{"compound": "a-InGaZnO4 obtained at a quenching rate of 270 K ps⁻¹", "system": "O atom (bonded to 1 In and 2 Ga at 1.86 to 2.23 Å), pristine, quenched model 3", "method": "r2SCAN with semicore states", "remark": "such values missed their lab check; a learned potential made the glass", "C_Q(¹⁷O) [MHz]": 5.41}
{"compound": "TiN", "space_group": "Fm-3m", "system": "in compression along [100], other stresses relaxed", "method": "DFT (r2SCAN)", "true compressive stress at 0.8% compression [GPa]": 4.88, "true compressive stress at 2% compression [GPa]": 12.9, "true compressive stress at 4% compression [GPa]": 28.5, "true compressive stress at 6% compression [GPa]": 47.9, "true compressive stress at 8% compression [GPa]": 71.8, "true compressive stress at 10% compression [GPa]": 100.3}
{"compound": "methylated amorphous SiO2 as a model for SiOCH, with 2.8 Si–CH3 nm⁻² and 1.4 OH nm⁻²", "system": "MoCl5 adsorbed on a full inhibitor layer of bis(dimethylamino)dimethylsilane (bound by SiMe2(NMe2)2 + H* → SiC4H12N* + C2H7N; 0.7 per nm²), supercell area of 1.45 nm²", "method": "transition-state theory on r2SCAN+rVV10", "remark": "not checked against measurements; one patch of a glass that a learned potential made; the adsorbed precursor is ionized, so this holds only at about one per cell; the slab may have a lower form; with estimated vibrations", "k_B T² d ln k_des/dT for molecular desorption at 400 °C [eV]": 0.73, "lg(A/s⁻¹) for desorption of the undissociated molecule, T = 400 °C": 16.5, "250 °C rate constant for desorption as the intact molecule, as log10(k/s⁻¹)": 9.5, "400 °C rate constant for desorption as the intact molecule, as log10(k/s⁻¹)": 11.1, "550 °C rate constant for desorption as the intact molecule, as log10(k/s⁻¹)": 12.1}
{"compound": "otherwise uncovered silicon (001) surface with 2×1 periodicity", "system": "reaction H* + H* → H2(g) (recombinative desorption) at the two atoms of one dimer (Si-H and Si-H), surface supercell of 2.36 nm²", "method": "transition-state theory on HSE06-D3(BJ)//r2SCAN+rVV10", "remark": "r2SCAN+rVV10 missed its lab check on barriers", "log10(k/s⁻¹) at 400 °C": -4.2, "log10(k/s⁻¹) at 600 °C": -0.2, "log10(k/s⁻¹) at 800 °C": 2.4, "log10(k/s⁻¹) at 1000 °C": 4.2}
{"compound": "amorphous HfO2 surface bearing 6.7 OH groups per nm²", "system": "reaction O-H* + HfCl4 → O-HfCl3* + HCl at a full inhibitor layer of pyrrole (bound by pyrrole + OH* → C4H4N* + H2O; 3.3 per nm²), less one molecule per cell,, supercell area of 1.19 nm²", "method": "r2SCAN+rVV10", "remark": "one patch of a glass that a learned potential made", "transition-state H–Cl distance (reacting atoms) [Å]": 1.35, "transition-state Hf–O distance (reacting atoms) [Å]": 1.95, "transition-state O–H distance (reacting atoms) [Å]": 1.64, "transition-state Hf–Cl distance (reacting atoms) [Å]": 2.88}
{"compound": "the gas-phase reaction MoO2Cl2(C2H4) → MoO2Cl2 + C2H4", "method": "r2SCAN-D4//PBE0-D3(BJ)", "remark": "this method missed its lab check; a ligand is only loosely held", "ΔH_diss(298 K) of the bond [kJ mol⁻¹]": 9.7}
{"compound": "antiparallel bilayer of MoSe2 in AbA BaB stacking", "system": "bottom-up stacking notation, uppercase anions", "method": "rev-vdW-DF2", "remark": "not checked against measurements", "theoretical bandgap [eV]": 1.2}
{"compound": "interstitial H near the Al2O3/GaN(0001) interface", "system": "depth 2.0 Å in amorphous Al2O3 from interface 2 (N-polar (000-1) GaN/a-Al2O3), q = +1: bonded to 1 O, q = -1: bonded to 2 Al", "method": "DFT (r2SCAN)", "remark": "one site in one model; its depth differs with its charge; the same calculation in HSE06 missed its lab check", "U_eff = E(q+1) + E(q−1) − 2E(q) at q = 0 [eV]": -2.86}
{"compound": "a 2-atom Mn cluster on bare Ge(100), with buckled dimers (p(2×2))", "system": "lowest form found, including any reaction with the surface", "method": "DFT-PBEsol", "remark": "the same calculation in r2SCAN+rVV10 missed its lab check; it reacts with the surface, and a lower structure may well be missing; its magnetic state differs between methods", "cohesive energy per atom of the adsorbed cluster, including its bonding to the surface, vs. free atoms (positive = bound) [eV]": 3.27}
{"compound": "silicon interstitial in amorphous Ta4N5", "system": "geometry-optimized from the largest cavities, site average", "method": "DFT (r2SCAN)", "remark": "a learned potential made the glass", "Bader charge of Si at rest [e]": 0.64, "atoms-in-molecules (AIM) volume of Si at its stable site [Å³]": 13.6, "magnetic moment of Si at its equilibrium site [Bohr magnetons]": 0.0, "d_NN of Si at its relaxed site [Å]": 1.95}
{"compound": "p(2×1)-O/Mo(110) (0.5 ML, threefold hollow)", "system": "C atom (in C8H24N4Ta; bonded to 3 H and N; one of 8 alike) of reacted Ta(NMe2)5 (split into C8H24N4Ta (on Mo and O) and C2H6N (on Mo)), θ = 0.89 nm⁻²", "method": "PBEsol ΔSCF on r2SCAN+rVV10 geometries", "remark": "not checked against measurements; other products may be lower", "C 1s BE shift (adsorbate-free surface WF added, ref. C bonded to 3 H and N in PDMAT gas) [eV]": -0.33}
{"compound": "adsorbed tantalum cluster of 5 atoms on clean MgO(100)", "system": "non-reacted adsorption configuration", "method": "r2SCAN+rVV10", "remark": "this method missed its lab check; the flat form isn't level", "energy of the heaped or upright form less the flat-lying form [eV]": -2.37}
{"compound": "Ru(0001) with its terrace covered by 8.9 O per nm²", "system": "etch step *RuO + *O → RuO2(g) (the Ru is an adatom, and takes O from the terrace), cell area 1.01 nm²", "method": "RPBE//r2SCAN+rVV10", "remark": "not checked against measurements", "surface reaction energy before product desorption [eV]": -0.29, "ΔE_r to the lowest-energy adsorbed product found [eV]": -0.56}
{"compound": "OSG network (SiCOH) of composition Si32C16O48H32 whose bridging units are 25% CH2", "system": "reaction Si-O + H2O → Si-OH + H-O of one molecule with one Si-O bond, transition state for one 1.63 Å Si–O bond chosen for a low TS energy, attacked Si bonded to 4 O, leaving O bonded to 2 Si with a bond angle of 134°", "method": "r2SCAN+rVV10", "remark": "the glass is a bond-switching model", "net atomic charge on the attacked Si (Bader) [e]": 3.26, "net Bader charge on the departing O [e]": -1.55, "net Bader charge on the reacting molecule's O [e]": -1.42, "transferred-H Bader charge [e]": 0.66}
{"compound": "amorphous Si3N4 with 4.3 NH2 and 4.3 NH per nm²", "system": "reaction [C7H5O2]* + HfCl4 → Cl* + [C7H5O2]HfCl3 at a full inhibitor layer of benzoic acid (bound by PhCOOH + NH2* → C7H5O2* + NH3; 4.3 per nm²), 1.16 nm² cell, gas at 10 Pa", "method": "transition-state theory on optB88-vdW//r2SCAN+rVV10", "remark": "not checked against measurements; a higher saddle may lie on the way; its edge-sharing tetrahedra may be unusually reactive; one patch of a glass that a learned potential made; the slab has a lower form; with estimated vibrations", "E_a(from adsorbed state, 250 °C) in the Arrhenius rate law [eV]": 2.89, "log10 of the first-order rate constant for reaction of the adsorbed species, in s⁻¹, at 250 °C": -17.1, "decadic logarithm of the reverse reaction rate constant, k in s⁻¹, at 250 °C": -4.4, "log10 of the reactive sticking coefficient at 250 °C": -29.5}
{"compound": "gas-phase dissociative electron attachment e⁻ + GaH2(NHtBu) → GaH2⁻ + NHtBu", "method": "B2GP-PLYP-D3(BJ)//ωB97X-D3(BJ)", "remark": "not checked against measurements", "thermodynamic energy threshold E_thr at 0 K [eV]": 2.72}
{"compound": "Os", "space_group": "P63/mmc", "system": "O trapped at a vacancy, O next to 3 Os, including the vacancy's formation, O taken from H2O with release of H2", "method": "r2SCAN+rVV10 on rescaled r2SCAN geometries", "remark": "not checked against measurements", "dissolution energy neglecting zero-point vibrations [eV]": 4.84, "dissolution energy with r2SCAN zero-point correction [eV]": 4.63}
{"compound": "non-crystalline In–Ga–Zn oxide with [In]:[Ga]:[Zn] = 3:1:2", "system": "In atom (neighbours O at 2.05, 2.08, 2.20 and 2.29 Å; nearest metal In at 3.23 Å; 1.92 Å from the defect) with the most spin in its sphere at an O vacancy (charge +1; the missing O was bonded to 2 In and 1 Ga; nearest metals In at 1.9 Å, In at 2.1 Å, Ga at 2.3 Å, In at 3.3 Å and In at 3.7 Å)", "method": "DFT (r2SCAN)", "remark": "a learned potential made the glass; it may ionize in a larger cell; this form is never the stable one in HSE06", "s-projected atomic spin population (PAW sphere) [electrons]": 0.053, "α minus β p-electron population in the atom's PAW sphere [electrons]": 0.053, "net spin of d character in the atom's projector augmented-wave sphere [electrons]": 0.014}
{"compound": "SiN/Rh(211)", "method": "rev-vdW-DF2", "net Bader charge of the adsorbate [e]": 0.14, "adsorbate-induced work function change, one adsorbate per 1.07 nm² [eV]": 0.12, "harmonic ν_max of the adsorbate [cm-1]": 695}
{"compound": "initially bare amorphous Al2O3 surface at an adsorbed HF coverage of 7.2 nm⁻²", "system": "removal of one surface atom as H2O(g), cell area 1.11 nm²", "method": "rev-vdW-DF2//r2SCAN+rVV10", "remark": "not checked against measurements; a rebuilt layer, which a real surface needn't reach; an upper bound; one patch of a glass that a learned potential made", "E_rem, lowest value among the sites found, any ligands sourced from the surface [eV]": 1.86}
{"compound": "I/Cu(100) with 3.9 I atoms nm⁻² adsorbed on the originally clean surface", "system": "removal of one surface atom as CuI(g), cell area 1.01 nm²", "method": "r2SCAN+rVV10", "remark": "not checked against measurements; an upper bound", "E_rem, lowest value among the sites found, any ligands sourced from the surface [eV]": 4.89}
{"compound": "gas-phase reaction RhCl(CO)2 → Rh(CO)2 + Cl", "method": "ωB97M(2)//PBE0-D3(BJ)", "remark": "not checked against measurements", "ΔH_diss(298 K) of the bond [kJ mol⁻¹]": 370.5}
{"compound": "amorphous In-Zn oxide (In:Zn = 1:1)", "system": "In atom (bonded to 5 O; 3.80 Å from the defect) at an O vacancy (charge +2; the missing O was bonded to 1 In and 3 Zn; nearest metals Zn at 2.3 Å, Zn at 2.3 Å, Zn at 2.5 Å, In at 2.5 Å and Zn at 3.0 Å)", "method": "LAK on r2SCAN geometries", "remark": "such values missed their lab check, which had only other elements; a learned potential made the glass", "¹¹⁵In NMR quadrupolar coupling parameter C_Q [MHz]": -257}
{"compound": "4H-SiC", "system": "B-for-C substitution (B_{C}), 4H polytype, charge +1, spin 1, on the quasi-cubic site of C, about Cs symmetry, nucleus: C with 4 Si at 1.89 to 1.90 Å, 3.08 Å from the atom with the most spin, mean of 2 alike", "method": "r2SCAN on HSE06 geometries", "remark": "the ground state is unsure", "atomic spin population (Voronoi partitioning) [electrons]": 0.102}
{"compound": "gas-phase dissociation ZrMeCl3⁻ → ZrCl3 + CH3⁻", "method": "ωB97M-V//ωB97X-D3(BJ)", "remark": "not checked against measurements", "dissociation energy (T = 0 K) [eV]": 4.22}